| crystal | symmetry | theory | result |
|---|---|---|---|
| Na2Li3CuO4 | C2/m | HSE06 hybrid DFT | theoretical minimum direct band gap 3.14 eV |
| Ni3Si2O5(OH)4 | P31m | r2SCAN+U | density 3.57 g/cm³; energy relative to competing phases -13 meV/atom |